DFT results

Calculations on cubic GaAlAs$_2$ (gallium aluminum arsenide) (F$\bar{4}$3m) with DFT-PBEsol yield an energy relative to the R3m order of 0.009 meV/atom.